DFT results

Task: estimate the PBEsol result for orthorhombic Ru2PdPtO8 in Immm.
Answer: atomic volume 10.5 Å³ per atom

Task: estimate the PET-OMat-S+D3(BJ) (machine-learned potential) result for B5PAs3Sb in R3m.
Answer: atomic volume 14.0 Å³ per atom

Q: What does r2SCAN give for rhombohedral Ti3RuCN3 in R3m?
A: The atomic volume is 9.9 Å³ per atom.

Q: What does PBEsol give for NbNi4Ga in P-1?
A: The atomic volume is 12.0 Å³ per atom.

Task: estimate the r2SCAN+rVV10 result for Na2AuCoO4 in Cm (-0.75% biaxial strain in the (100) plane).
Answer: atomic volume 13.2 Å³ per atom

Q: What does r2SCAN+rVV10+SOC give for InGa2P2Sb in Cm?
A: The atomic volume is 24.6 Å³ per atom.

Q: What does r2SCAN give for monoclinic Sr2SiF8 in C2/m?
A: The atomic volume is 14.1 Å³ per atom.

Task: estimate the r2SCAN result for rhombohedral Ga3BP4 in R3m (under 20 GPa pressure).
Answer: atomic volume 15.6 Å³ per atom